Relaxed structures from a DFT study of these cases:
- tricarbonyl(cycloheptatriene)molybdenum adsorbed on a full inhibitor layer of pyridine (bound by pyridine → C5H4N* + ½ H2; 4.7 per nm²) on bare W(110)
- the reaction Mo(cht)(CO)3 → Mo(cht)(CO)2* + CO* (Mo(cht)(CO)3 = tricarbonyl(cycloheptatriene)molybdenum) at a full inhibitor layer of pyridine (bound by pyridine → C5H4N* + ½ H2; 4.7 per nm²) on bare W(110)
- the reaction [C5H4N]* + Mo(cht)(CO)3 → [C5H4N]Mo(cht)(CO)2* + CO (Mo(cht)(CO)3 = tricarbonyl(cycloheptatriene)molybdenum) at a full inhibitor layer of pyridine (bound by pyridine → C5H4N* + ½ H2; 4.7 per nm²) on bare W(110)
- the reaction Mo(cht)(CO)3 → C10H7MoO3* + H* (by C-H scission; Mo(cht)(CO)3 = tricarbonyl(cycloheptatriene)molybdenum) at a full inhibitor layer of pyridine (bound by pyridine → C5H4N* + ½ H2; 4.7 per nm²) on bare W(110)
- tricarbonyl(cycloheptatriene)molybdenum adsorbed on a full inhibitor layer of pyridine (bound by pyridine → C5H4N* + ½ H2; 4.7 per nm²), less one molecule per cell, on bare W(110)
- the reaction Mo(cht)(CO)3 → C10H7MoO3* + H* (by C-H scission; Mo(cht)(CO)3 = tricarbonyl(cycloheptatriene)molybdenum) at a full inhibitor layer of pyridine (bound by pyridine → C5H4N* + ½ H2; 4.7 per nm²), less one molecule per cell, on bare W(110)
- the reaction [C5H4N]* + Mo(cht)(CO)3 → [C5H4N]Mo(cht)(CO)2* + CO (Mo(cht)(CO)3 = tricarbonyl(cycloheptatriene)molybdenum) at a full inhibitor layer of pyridine (bound by pyridine → C5H4N* + ½ H2; 4.7 per nm²), less one molecule per cell, on bare W(110)
- the reaction Mo(cht)(CO)3 → Mo(cht)(CO)2* + CO* (Mo(cht)(CO)3 = tricarbonyl(cycloheptatriene)molybdenum) at a full inhibitor layer of pyridine (bound by pyridine → C5H4N* + ½ H2; 4.7 per nm²), less one molecule per cell, on bare W(110)

They can include metastable forms and reference structures, such as a clean host or a free molecule. Learned potentials proposed many of the starting structures, and made any amorphous part.

A slab (C30H24N6W84), relaxed in r2SCAN+rVV10 with the first 42 atoms held:
144
Lattice="12.9382 0 0 -5.9863 11.47 0 0 0 25" pbc="T T F"
W 3.862 0.273 6
W 11.586 0.819 6
W 6.373 1.365 6
W 1.159 1.912 6
W 8.883 2.458 6
W 3.669 3.004 6
W -1.545 3.55 6
W 6.179 4.096 6
W 0.965 4.643 6
W 8.69 5.189 6
W 3.476 5.735 6
W -1.738 6.281 6
W 5.986 6.827 6
W 0.772 7.374 6
W 8.497 7.92 6
W 3.283 8.466 6
W -1.931 9.012 6
W 5.793 9.558 6
W 0.579 10.104 6
W -4.635 10.651 6
W 3.09 11.197 6
W 0 0 8.235
W 7.724 0.546 8.235
W 2.51 1.092 8.235
W 10.235 1.639 8.235
W 5.021 2.185 8.235
W -0.193 2.731 8.235
W 7.531 3.277 8.235
W 2.317 3.823 8.235
W 10.042 4.37 8.235
W 4.828 4.916 8.235
W -0.386 5.462 8.235
W 7.338 6.008 8.235
W 2.124 6.554 8.235
W -3.09 7.101 8.235
W 4.635 7.647 8.235
W -0.579 8.193 8.235
W 7.145 8.739 8.235
W 1.931 9.285 8.235
W -3.283 9.832 8.235
W 4.441 10.378 8.235
W -0.772 10.924 8.235
W 8.473 7.948 10.428
W 5.794 9.556 10.441
W -4.64 10.636 10.445
W 3.859 0.269 10.475
W 11.575 0.815 10.491
W 6.376 1.357 10.484
W 1.157 1.903 10.471
W 8.87 2.462 10.475
W 3.682 3.024 10.455
W -1.547 3.564 10.508
W 6.203 4.089 10.461
W 0.985 4.635 10.459
W 8.692 5.198 10.482
W 3.48 5.738 10.47
W -1.752 6.3 10.482
W 5.985 6.827 10.479
W 0.751 7.364 10.473
W 3.281 8.463 10.484
W -1.932 9.013 10.462
W 0.568 10.094 10.495
W 3.099 11.191 10.466
W 2.516 1.099 12.585
W 5.051 2.171 12.634
W 2.377 3.779 12.629
W 7.331 5.979 12.622
W -3.166 7.158 12.611
W 4.631 7.627 12.642
W 7.826 0.547 12.709
W 10.267 1.677 12.692
W -0.11 2.71 12.697
W 7.537 3.283 12.664
W 10.038 4.373 12.697
W 4.869 4.908 12.666
W -0.283 5.371 12.7
W 2.084 6.619 12.684
W 7.108 8.692 12.68
W 1.87 9.311 12.712
W -3.301 9.895 12.719
W 4.458 10.354 12.664
W -0.837 10.909 12.693
W 6.926 11.458 12.662
W -0.574 8.233 12.761
C 3.574 6.244 14.222
C -1.919 6.793 14.24
N 5.511 0.854 14.336
C 6.738 1.62 14.259
N 3.451 4.791 14.307
N -1.738 5.387 14.339
C -0.352 1.158 14.461
N 11.333 1.792 14.549
C 2.396 10.342 14.557
N 7.655 8.904 14.75
C -4.016 9.437 14.738
N 3.779 10.447 14.679
C -0.475 4.953 14.805
C 0.605 5.945 14.808
C -1.047 7.718 14.937
C 0.294 7.348 15.085
H -0.402 4.019 15.346
H 1.506 5.562 15.265
C 7.102 2.37 15.431
H 8.009 2.964 15.381
H 3.861 8.025 15.415
H -1.446 8.614 15.379
H 3.844 0.342 15.457
H 1.442 0.708 15.549
C 4.773 0.892 15.51
H 3.453 3.11 15.522
C 3.598 4.182 15.54
C 3.852 6.94 15.45
C 0.455 1.149 15.633
H 1.003 7.947 15.645
C 10.91 2.309 15.741
H 9.956 2.818 15.714
H 0.555 10.373 15.654
C 1.634 10.436 15.736
H 6.046 8.116 15.758
C 7.025 8.56 15.879
C 4.368 10.593 15.877
H 5.449 10.66 15.873
C -3.422 9.638 15.999
H -2.43 10.064 16.056
C 5.19 1.542 16.627
C 6.382 2.316 16.589
C 3.996 6.289 16.64
C 3.863 4.871 16.68
C -0.016 1.602 16.842
C 11.645 2.196 16.89
C 2.236 10.586 16.974
C 3.63 10.662 17.044
C 7.598 8.742 17.124
C -4.067 9.301 17.178
H 4.577 1.497 17.52
H 6.707 2.867 17.463
H 3.947 4.328 17.612
H 4.169 6.849 17.552
H 0.591 1.525 17.737
H 11.241 2.59 17.814
H 1.633 10.65 17.872
H 7.06 8.445 18.015
H 4.145 10.788 17.988
H -3.577 9.464 18.132

A slab (C30H24N6W84), relaxed in r2SCAN+rVV10 with the first 42 atoms held:
144
Lattice="12.9382 0 0 -5.9863 11.47 0 0 0 25" pbc="T T F"
W 3.862 0.273 6
W 11.586 0.819 6
W 6.373 1.365 6
W 1.159 1.912 6
W 8.883 2.458 6
W 3.669 3.004 6
W -1.545 3.55 6
W 6.179 4.096 6
W 0.965 4.643 6
W 8.69 5.189 6
W 3.476 5.735 6
W -1.738 6.281 6
W 5.986 6.827 6
W 0.772 7.374 6
W 8.497 7.92 6
W 3.283 8.466 6
W -1.931 9.012 6
W 5.793 9.558 6
W 0.579 10.104 6
W -4.635 10.651 6
W 3.09 11.197 6
W 0 0 8.235
W 7.724 0.546 8.235
W 2.51 1.092 8.235
W 10.235 1.639 8.235
W 5.021 2.185 8.235
W -0.193 2.731 8.235
W 7.531 3.277 8.235
W 2.317 3.823 8.235
W 10.042 4.37 8.235
W 4.828 4.916 8.235
W -0.386 5.462 8.235
W 7.338 6.008 8.235
W 2.124 6.554 8.235
W -3.09 7.101 8.235
W 4.635 7.647 8.235
W -0.579 8.193 8.235
W 7.145 8.739 8.235
W 1.931 9.285 8.235
W -3.283 9.832 8.235
W 4.441 10.378 8.235
W -0.772 10.924 8.235
W 0.987 4.63 10.442
W 0.751 7.387 10.439
W 3.869 0.277 10.479
W 11.585 0.819 10.51
W 6.395 1.387 10.48
W 1.159 1.888 10.468
W 8.894 2.427 10.488
W 3.674 3.031 10.477
W -1.548 3.539 10.476
W 6.154 4.09 10.465
W 8.685 5.186 10.482
W 3.466 5.743 10.48
W -1.75 6.282 10.455
W 5.974 6.812 10.491
W 8.501 7.929 10.471
W 3.276 8.465 10.469
W -1.916 9.003 10.454
W 5.812 9.557 10.476
W 0.586 10.127 10.488
W -4.633 10.629 10.464
W 3.109 11.193 10.482
W 2.504 1.102 12.588
W -0.137 2.799 12.621
W 2.304 3.843 12.64
W 10.031 4.384 12.642
W -0.379 5.474 12.617
W 7.326 6.015 12.629
W 2.079 6.614 12.605
W -0.611 8.206 12.63
W 1.871 9.325 12.635
W 4.414 10.33 12.629
W -0.837 10.852 12.631
W 4.99 2.099 12.691
W 7.567 3.349 12.675
W -3.092 7.09 12.679
W 4.625 7.609 12.655
W 7.093 8.667 12.664
W -3.293 9.84 12.678
W 6.949 11.402 12.748
W 7.652 0.611 12.824
W 10.293 1.621 12.783
W 4.904 4.852 12.863
C 3.676 6.376 14.237
C 2.769 10.521 14.233
C 6.792 1.908 14.343
N 2.701 5.307 14.266
C -1.262 6.499 14.255
N 9.403 0.327 14.383
C -0.046 1.255 14.413
N 11.791 2.131 14.431
N -2.558 5.84 14.366
N 7.24 9.974 14.445
C -4.372 9.544 14.482
N 5.406 1.831 14.697
C 7.515 3.103 14.811
C 6.781 4.356 14.802
C 4.734 3.003 14.948
C 5.344 4.295 15.021
H 7.244 5.258 15.206
H 3.719 2.875 15.313
H 8.471 3.016 15.306
H 1.991 8.807 15.276
H 10.86 3.734 15.38
H 1.314 4.241 15.395
C -0.74 7.11 15.448
H 0.213 7.621 15.367
C 2.416 9.796 15.419
H 5.407 10.192 15.412
C -1.261 3.036 15.471
C 2.06 5.022 15.466
C 3.951 7.036 15.49
H 4.708 7.815 15.488
C 6.43 9.86 15.549
H 1.646 0.549 15.566
C 0.817 1.252 15.563
C 9.832 5.694 15.629
C 9.539 0.791 15.693
H 4.933 4.989 15.741
H 8.933 5.1 15.672
C -3.882 9.057 15.726
H 9.985 1.761 15.799
H -2.846 8.748 15.77
C 0.585 2.055 16.644
C -0.478 2.991 16.584
C 2.341 5.663 16.628
C 3.317 6.699 16.645
C -1.332 6.948 16.666
C 6.905 9.421 16.747
C 2.598 10.286 16.673
C 9.16 0.104 16.795
C -2.534 6.19 16.756
C -4.676 9.027 16.841
H -0.668 3.697 17.384
H 1.226 2.005 17.516
H 1.805 5.377 17.524
H 2.31 9.711 17.544
H 3.552 7.218 17.567
H -0.875 7.363 17.558
H 6.244 9.391 17.604
H -3.015 6.007 17.709
H 9.32 0.563 17.763
H -4.273 8.69 17.789

A slab (C40H32MoN6O3W84), relaxed in r2SCAN+rVV10 with the first 42 atoms held:
166
Lattice="12.9382 0 0 -5.9863 11.47 0 0 0 32.5" pbc="T T F"
W 3.862 0.273 6
W 11.586 0.819 6
W 6.373 1.365 6
W 1.159 1.912 6
W 8.883 2.458 6
W 3.669 3.004 6
W -1.545 3.55 6
W 6.179 4.096 6
W 0.965 4.643 6
W 8.69 5.189 6
W 3.476 5.735 6
W -1.738 6.281 6
W 5.986 6.827 6
W 0.772 7.374 6
W 8.497 7.92 6
W 3.283 8.466 6
W -1.931 9.012 6
W 5.793 9.558 6
W 0.579 10.104 6
W -4.635 10.651 6
W 3.09 11.197 6
W 0 0 8.235
W 7.724 0.546 8.235
W 2.51 1.092 8.235
W 10.235 1.639 8.235
W 5.021 2.185 8.235
W -0.193 2.731 8.235
W 7.531 3.277 8.235
W 2.317 3.823 8.235
W 10.042 4.37 8.235
W 4.828 4.916 8.235
W -0.386 5.462 8.235
W 7.338 6.008 8.235
W 2.124 6.554 8.235
W -3.09 7.101 8.235
W 4.635 7.647 8.235
W -0.579 8.193 8.235
W 7.145 8.739 8.235
W 1.931 9.285 8.235
W -3.283 9.832 8.235
W 4.441 10.378 8.235
W -0.772 10.924 8.235
W 0.983 4.634 10.435
W -1.748 6.284 10.448
W 0.76 7.382 10.445
W 3.872 0.293 10.481
W 11.576 0.82 10.517
W 6.382 1.367 10.507
W 1.146 1.894 10.463
W 8.878 2.423 10.514
W 3.671 3.018 10.477
W -1.553 3.539 10.478
W 6.166 4.073 10.465
W 8.687 5.187 10.474
W 3.471 5.734 10.486
W 5.982 6.816 10.479
W 8.505 7.945 10.457
W 3.29 8.454 10.471
W -1.906 9.014 10.453
W 5.811 9.56 10.478
W 0.609 10.115 10.462
W -4.634 10.646 10.464
W 3.1 11.188 10.488
W 2.506 1.142 12.615
W -0.143 2.802 12.62
W 2.271 3.842 12.646
W 9.997 4.396 12.638
W -0.387 5.466 12.612
W 7.309 6.015 12.589
W 2.1 6.608 12.62
W -3.093 7.124 12.646
W -0.607 8.18 12.618
W 7.094 8.68 12.647
W 1.86 9.314 12.636
W 4.401 10.328 12.625
W -0.799 10.872 12.648
W 7.58 3.33 12.671
W 4.617 7.606 12.657
W -3.301 9.827 12.673
W 10.264 1.626 12.77
W 5.036 2.206 12.822
W 4.923 4.856 12.771
W 6.949 11.418 12.767
W 7.631 0.596 12.87
C -2.311 11.405 13.979
C 3.778 6.163 14.238
C 2.8 10.462 14.249
N 2.633 5.27 14.279
N -2.617 5.904 14.314
C -1.275 6.445 14.276
N 9.473 0.245 14.408
C 6.82 1.944 14.398
N 11.698 2.185 14.402
N 7.269 9.961 14.447
C -0.203 1.247 14.464
C -4.384 9.432 14.459
N 5.408 2.01 14.827
C 4.918 3.395 14.861
C 7.655 2.953 15.022
O 3.45 0.198 15.214
H 8.683 2.701 15.225
H 3.878 3.37 15.177
H 2.163 8.665 15.246
H 10.753 3.823 15.276
C -1.395 3.105 15.424
H 1.145 4.385 15.436
H 8.628 5.47 15.403
C 2.643 9.626 15.404
H 5.441 10.183 15.415
C 1.957 5.099 15.479
C 9.65 5.796 15.511
C 4.105 6.844 15.463
C -0.744 6.886 15.536
H 0.249 7.319 15.537
H 4.992 7.474 15.464
C 6.447 9.811 15.538
C 9.754 0.612 15.727
C 0.551 1.196 15.683
C 5.744 4.254 15.695
H -2.881 8.554 15.714
C -3.909 8.89 15.681
H 1.341 0.462 15.757
H 0.838 11.427 15.762
H 10.156 1.595 15.873
C 7.053 3.954 15.851
H -0.607 9.621 16.179
H 5.264 5.019 16.283
C -0.692 3.037 16.587
H 7.643 4.463 16.604
C 2.298 5.756 16.616
C 3.394 6.657 16.611
C 3.052 9.988 16.649
C 0.3 2.037 16.73
C -2.698 6.065 16.702
C -1.385 6.623 16.714
C 6.898 9.289 16.713
Mo 4.482 0.933 16.771
C 8.236 8.85 16.798
C 0.442 11.328 16.768
C 3.595 11.281 16.805
C -0.388 10.247 17.046
H 7.08 1.87 17.242
H -0.899 3.758 17.368
C 3.808 2.639 17.533
H 1.748 5.547 17.524
H 3.699 7.149 17.527
H 2.915 9.328 17.495
C 6.52 1.018 17.606
H 0.873 1.958 17.647
H 9.682 5.925 17.62
H 6.23 9.241 17.564
H -0.898 6.838 17.656
H -4.309 8.482 17.738
H 9.858 0.197 17.778
C 3.258 0.095 18.041
O 3.495 3.526 18.215
H 0.205 8.706 18.338
H -1.51 8.959 18.315
C -0.556 9.506 18.342
C 5.796 1.117 18.816
O -3.465 11.072 18.783
H 5.773 2.12 19.232
C -0.477 10.225 19.643
C 5.617 0.074 19.821
H -0.593 9.598 20.522
H 5.555 0.444 20.841

A slab (C40H32MoN6O3W84, net moment 0.9 μB), relaxed in r2SCAN+rVV10 with the first 42 atoms held:
166
Lattice="12.9382 0 0 -5.9863 11.47 0 0 0 32.5" pbc="T T F"
W 3.862 0.273 6
W 11.586 0.819 6
W 6.373 1.365 6
W 1.159 1.912 6
W 8.883 2.458 6
W 3.669 3.004 6
W -1.545 3.55 6
W 6.179 4.096 6
W 0.965 4.643 6
W 8.69 5.189 6
W 3.476 5.735 6
W -1.738 6.281 6
W 5.986 6.827 6
W 0.772 7.374 6
W 8.497 7.92 6
W 3.283 8.466 6
W -1.931 9.012 6
W 5.793 9.558 6
W 0.579 10.104 6
W -4.635 10.651 6
W 3.09 11.197 6
W 0 0 8.235
W 7.724 0.546 8.235
W 2.51 1.092 8.235
W 10.235 1.639 8.235
W 5.021 2.185 8.235
W -0.193 2.731 8.235
W 7.531 3.277 8.235
W 2.317 3.823 8.235
W 10.042 4.37 8.235
W 4.828 4.916 8.235
W -0.386 5.462 8.235
W 7.338 6.008 8.235
W 2.124 6.554 8.235
W -3.09 7.101 8.235
W 4.635 7.647 8.235
W -0.579 8.193 8.235
W 7.145 8.739 8.235
W 1.931 9.285 8.235
W -3.283 9.832 8.235
W 4.441 10.378 8.235
W -0.772 10.924 8.235
W 0.983 4.63 10.439
W -1.749 6.283 10.444
W 0.758 7.379 10.444
W 3.874 0.291 10.484
W 11.58 0.821 10.52
W 6.383 1.363 10.496
W 1.156 1.89 10.484
W 8.879 2.424 10.509
W 3.669 3.014 10.481
W -1.548 3.537 10.48
W 6.171 4.077 10.452
W 8.689 5.187 10.471
W 3.47 5.734 10.481
W 5.98 6.818 10.479
W 8.503 7.944 10.451
W 3.289 8.454 10.471
W -1.903 9.015 10.451
W 5.812 9.564 10.48
W 0.614 10.112 10.458
W -4.627 10.653 10.472
W 3.103 11.188 10.486
W -0.152 2.8 12.639
W 9.992 4.395 12.633
W -0.39 5.464 12.614
W 7.304 6.015 12.586
W 2.1 6.603 12.617
W -3.094 7.121 12.64
W -0.602 8.173 12.607
W 7.085 8.681 12.645
W 1.866 9.303 12.63
W 4.397 10.332 12.629
W 2.532 1.141 12.693
W 7.585 3.332 12.667
W 2.262 3.845 12.656
W 4.606 7.611 12.657
W -3.323 9.8 12.658
W -0.836 10.893 12.674
W 7.619 0.588 12.849
W 10.249 1.625 12.768
W 5.054 2.233 12.757
W 4.916 4.87 12.759
W 6.944 11.429 12.781
C -2.266 11.287 13.995
C 3.765 6.141 14.235
C 2.765 10.479 14.24
N 2.605 5.268 14.289
N -2.638 5.908 14.309
C -1.291 6.439 14.276
N 9.464 0.242 14.411
C 6.784 1.932 14.371
N 11.649 2.201 14.399
C -4.409 9.431 14.45
N 7.244 9.964 14.444
C -0.28 1.233 14.495
N 5.362 2.03 14.776
C 4.915 3.435 14.814
O 3.105 0.497 14.933
C 7.633 2.916 15.016
H 3.872 3.434 15.117
H 8.654 2.64 15.224
H 10.706 3.855 15.236
H 2.055 8.696 15.218
C -1.46 3.126 15.413
H 8.598 5.477 15.389
C 4.098 6.844 15.445
H 4.995 7.459 15.438
C 2.552 9.647 15.389
H 5.408 10.165 15.405
H 1.11 4.415 15.462
C 1.928 5.124 15.491
C 9.622 5.796 15.503
C -0.765 6.873 15.541
H 0.226 7.309 15.55
C 6.412 9.785 15.524
H 0.584 11.259 15.628
C 9.734 0.597 15.735
C 5.749 4.257 15.679
H -2.928 8.498 15.692
C -3.949 8.854 15.663
C 0.396 1.147 15.756
H 1.14 0.376 15.874
H 10.175 1.561 15.892
C 7.048 3.922 15.851
H -1.005 9.591 16.096
H 5.281 5.032 16.263
Mo 4.313 0.993 16.6
C -0.799 3.049 16.599
H 7.645 4.41 16.611
C 2.278 5.798 16.617
C 3.383 6.688 16.595
C 2.926 10.004 16.646
C 0.184 11.218 16.636
C -2.725 6.046 16.697
C -1.409 6.598 16.714
C 6.85 9.228 16.688
C 0.139 2.007 16.786
C 8.186 8.784 16.77
C 3.51 11.279 16.811
C -0.737 10.222 16.944
H 6.985 1.708 17.058
C 6.362 0.913 17.448
H -1.012 3.778 17.369
C 3.73 2.669 17.483
H 1.728 5.608 17.528
H 3.69 7.196 17.501
H 6.175 9.157 17.532
H 2.74 9.354 17.49
H 9.654 5.898 17.613
H 0.662 1.901 17.729
H -0.924 6.802 17.66
H -4.371 8.38 17.7
C 2.991 0.2 17.805
H 9.767 0.186 17.789
O 3.443 3.522 18.215
H -1.9 8.995 18.24
H -0.187 8.734 18.31
C -0.944 9.536 18.266
O -3.773 11.215 18.529
C 5.649 1.122 18.646
H 5.732 2.134 19.029
C -0.879 10.301 19.541
C 5.323 0.142 19.677
H -1.088 9.721 20.435
H 5.248 0.558 20.678

A slab (C40H32MoN6O3W84), relaxed in r2SCAN+rVV10 with the first 42 atoms held:
166
Lattice="12.9382 0 0 -5.9863 11.47 0 0 0 32.5" pbc="T T F"
W 3.862 0.273 6
W 11.586 0.819 6
W 6.373 1.365 6
W 1.159 1.912 6
W 8.883 2.458 6
W 3.669 3.004 6
W -1.545 3.55 6
W 6.179 4.096 6
W 0.965 4.643 6
W 8.69 5.189 6
W 3.476 5.735 6
W -1.738 6.281 6
W 5.986 6.827 6
W 0.772 7.374 6
W 8.497 7.92 6
W 3.283 8.466 6
W -1.931 9.012 6
W 5.793 9.558 6
W 0.579 10.104 6
W -4.635 10.651 6
W 3.09 11.197 6
W 0 0 8.235
W 7.724 0.546 8.235
W 2.51 1.092 8.235
W 10.235 1.639 8.235
W 5.021 2.185 8.235
W -0.193 2.731 8.235
W 7.531 3.277 8.235
W 2.317 3.823 8.235
W 10.042 4.37 8.235
W 4.828 4.916 8.235
W -0.386 5.462 8.235
W 7.338 6.008 8.235
W 2.124 6.554 8.235
W -3.09 7.101 8.235
W 4.635 7.647 8.235
W -0.579 8.193 8.235
W 7.145 8.739 8.235
W 1.931 9.285 8.235
W -3.283 9.832 8.235
W 4.441 10.378 8.235
W -0.772 10.924 8.235
W 0.983 4.629 10.442
W 0.752 7.388 10.435
W 3.873 0.285 10.477
W 11.581 0.816 10.511
W 6.388 1.375 10.513
W 1.145 1.895 10.455
W 8.889 2.422 10.491
W 3.672 3.016 10.494
W -1.552 3.541 10.471
W 6.146 4.082 10.471
W 8.683 5.188 10.48
W 3.462 5.739 10.475
W -1.752 6.282 10.451
W 5.973 6.816 10.485
W 8.501 7.933 10.471
W 3.289 8.461 10.466
W -1.913 9.006 10.46
W 5.812 9.56 10.477
W 0.605 10.116 10.457
W -4.63 10.638 10.467
W 3.1 11.192 10.488
W 2.485 1.128 12.617
W -0.131 2.79 12.616
W 10.043 4.387 12.631
W -0.383 5.462 12.603
W 7.34 6.021 12.624
W 2.08 6.627 12.592
W 4.612 7.617 12.65
W -0.612 8.187 12.618
W 1.851 9.344 12.631
W 4.403 10.335 12.622
W -0.786 10.853 12.644
W 7.57 3.338 12.659
W 2.298 3.851 12.654
W -3.091 7.095 12.688
W 7.092 8.665 12.654
W -3.287 9.828 12.688
W 10.288 1.635 12.754
W 4.995 2.113 12.823
W 4.899 4.873 12.813
W 6.956 11.398 12.761
W 7.623 0.616 12.893
C 3.713 0.037 13.985
C 3.633 6.353 14.227
C -1.242 6.522 14.236
C 2.804 10.486 14.243
N 2.635 5.311 14.278
N 9.438 0.301 14.369
C 6.834 2.022 14.407
N 11.753 2.149 14.413
N -2.536 5.866 14.384
C -0.148 1.214 14.459
C -4.374 9.418 14.468
N 7.278 9.945 14.451
C 6.996 4.488 14.707
C 7.644 3.189 14.797
N 5.441 2.069 14.856
C 4.836 3.346 14.863
C 5.569 4.569 14.939
H 7.526 5.39 15.032
O 3.556 0.168 15.254
H 8.614 3.064 15.257
H 3.834 3.319 15.267
H 10.848 3.794 15.293
H 0.307 7.576 15.31
H 2.214 8.719 15.304
C -1.315 3.064 15.439
H 1.194 4.323 15.407
C -0.653 7.083 15.421
C 2.679 9.69 15.426
H 5.456 10.198 15.423
C 1.965 5.079 15.471
C 3.959 6.989 15.48
H 4.771 7.711 15.48
C 6.457 9.809 15.544
H 1.418 0.422 15.723
C 9.678 0.732 15.677
C 0.625 1.156 15.665
H 5.238 5.303 15.659
C 9.923 5.681 15.67
H -2.879 8.527 15.724
C -3.906 8.867 15.689
H 6.896 0.102 15.817
H 9.978 1.755 15.786
H 9.031 5.084 15.759
H -0.406 9.7 16.366
C -0.603 2.99 16.596
C 2.274 5.718 16.627
C 3.318 6.678 16.64
C 3.117 10.089 16.65
C 0.387 1.988 16.723
C -1.173 6.866 16.664
C 6.905 9.284 16.72
C 6.53 0.03 16.836
Mo 4.519 0.951 16.828
C -2.377 6.122 16.785
C 8.239 8.831 16.804
C 3.595 11.414 16.773
H 7.046 2.108 17.182
C -0.204 10.379 17.195
H -0.796 3.713 17.378
H 1.741 5.454 17.53
H -0.642 7.199 17.545
H 3.028 9.442 17.513
C 6.562 1.237 17.612
H 0.97 1.9 17.632
C 3.77 2.626 17.574
H 3.608 7.154 17.569
H 6.239 9.248 17.573
H 9.831 0.37 17.737
H -4.309 8.458 17.744
H -2.805 5.896 17.754
C 3.388 0.036 18.123
O 3.448 3.519 18.246
H 0.536 8.945 18.536
C -0.279 9.69 18.529
H -1.195 9.082 18.562
C 5.872 1.342 18.839
O -3.269 10.95 18.884
H 5.784 2.358 19.21
C -0.214 10.478 19.79
C 5.791 0.339 19.896
H -0.265 9.891 20.702
H 5.729 0.756 20.898

A slab (C40H32MoN6O3W84, net moment 0.8 μB), relaxed in r2SCAN+rVV10 with the first 42 atoms held:
166
Lattice="12.9382 0 0 -5.9863 11.47 0 0 0 32.5" pbc="T T F"
W 3.862 0.273 6
W 11.586 0.819 6
W 6.373 1.365 6
W 1.159 1.912 6
W 8.883 2.458 6
W 3.669 3.004 6
W -1.545 3.55 6
W 6.179 4.096 6
W 0.965 4.643 6
W 8.69 5.189 6
W 3.476 5.735 6
W -1.738 6.281 6
W 5.986 6.827 6
W 0.772 7.374 6
W 8.497 7.92 6
W 3.283 8.466 6
W -1.931 9.012 6
W 5.793 9.558 6
W 0.579 10.104 6
W -4.635 10.651 6
W 3.09 11.197 6
W 0 0 8.235
W 7.724 0.546 8.235
W 2.51 1.092 8.235
W 10.235 1.639 8.235
W 5.021 2.185 8.235
W -0.193 2.731 8.235
W 7.531 3.277 8.235
W 2.317 3.823 8.235
W 10.042 4.37 8.235
W 4.828 4.916 8.235
W -0.386 5.462 8.235
W 7.338 6.008 8.235
W 2.124 6.554 8.235
W -3.09 7.101 8.235
W 4.635 7.647 8.235
W -0.579 8.193 8.235
W 7.145 8.739 8.235
W 1.931 9.285 8.235
W -3.283 9.832 8.235
W 4.441 10.378 8.235
W -0.772 10.924 8.235
W 0.983 4.63 10.441
W 0.752 7.388 10.435
W 3.873 0.286 10.477
W 11.58 0.817 10.511
W 6.388 1.376 10.514
W 1.145 1.895 10.453
W 8.889 2.422 10.491
W 3.671 3.017 10.495
W -1.553 3.541 10.472
W 6.145 4.081 10.472
W 8.683 5.188 10.48
W 3.461 5.739 10.476
W -1.753 6.282 10.451
W 5.974 6.816 10.485
W 8.501 7.933 10.472
W 3.289 8.461 10.466
W -1.913 9.006 10.46
W 5.812 9.56 10.477
W 0.606 10.116 10.455
W -4.631 10.638 10.467
W 3.1 11.192 10.488
W 2.482 1.128 12.617
W -0.131 2.79 12.615
W 10.043 4.387 12.632
W -0.383 5.463 12.603
W 7.341 6.021 12.624
W 2.08 6.627 12.593
W -0.612 8.188 12.618
W 1.851 9.344 12.631
W 4.402 10.335 12.621
W -0.787 10.853 12.644
W 7.57 3.337 12.66
W 2.297 3.851 12.654
W -3.09 7.095 12.688
W 4.612 7.617 12.65
W 7.092 8.665 12.654
W -3.285 9.83 12.689
W 10.287 1.634 12.753
W 4.989 2.111 12.828
W 4.899 4.873 12.812
W 6.958 11.399 12.761
W 7.621 0.616 12.892
C 3.718 0.046 13.981
C 3.633 6.352 14.228
C -1.242 6.522 14.236
C 2.802 10.486 14.243
N 2.634 5.311 14.278
N 9.439 0.299 14.368
C 6.835 2.023 14.408
N 11.751 2.149 14.411
N -2.536 5.866 14.386
N 7.279 9.947 14.45
C -0.146 1.216 14.457
C -4.374 9.417 14.467
C 7.002 4.49 14.705
C 7.647 3.189 14.797
N 5.443 2.074 14.862
C 4.841 3.353 14.864
C 5.576 4.574 14.937
H 7.534 5.391 15.027
O 3.561 0.151 15.259
H 8.618 3.063 15.255
H 3.839 3.331 15.271
H 10.844 3.792 15.291
H 0.306 7.581 15.306
H 2.218 8.716 15.305
C -1.319 3.063 15.437
H 1.189 4.326 15.405
C -0.652 7.087 15.419
C 2.683 9.687 15.426
H 5.458 10.204 15.422
C 1.962 5.08 15.471
C 3.96 6.986 15.481
H 4.773 7.707 15.482
C 6.458 9.812 15.543
H 1.425 0.431 15.718
C 9.679 0.73 15.676
C 0.629 1.161 15.663
H 5.247 5.31 15.656
C 9.926 5.682 15.673
H -2.882 8.521 15.722
C -3.908 8.863 15.687
H 6.905 0.105 15.811
H 9.977 1.754 15.785
H 9.034 5.083 15.764
H -0.403 9.708 16.369
C -0.607 2.99 16.594
C 2.272 5.717 16.627
C 3.319 6.675 16.641
C 3.128 10.084 16.648
C 0.386 1.99 16.721
C -1.171 6.872 16.663
C 6.903 9.284 16.718
C 6.54 0.036 16.831
Mo 4.528 0.959 16.822
C -2.374 6.126 16.786
C 8.236 8.826 16.802
C 3.602 11.41 16.771
H 7.058 2.115 17.168
C -0.196 10.39 17.195
H -0.802 3.712 17.378
H 1.738 5.455 17.529
H -0.64 7.208 17.543
H 3.045 9.435 17.51
C 6.574 1.246 17.602
H 0.968 1.904 17.632
C 3.769 2.625 17.59
H 3.61 7.15 17.57
H 6.236 9.248 17.571
H 9.841 0.365 17.735
H -4.314 8.45 17.741
H -2.801 5.9 17.756
C 3.39 0.041 18.114
O 3.427 3.505 18.267
H 0.55 8.965 18.542
C -0.269 9.705 18.531
H -1.181 9.092 18.567
C 5.887 1.358 18.831
O -3.268 10.958 18.875
H 5.804 2.376 19.198
C -0.211 10.498 19.789
C 5.796 0.36 19.891
H -0.267 9.916 20.703
H 5.729 0.781 20.89
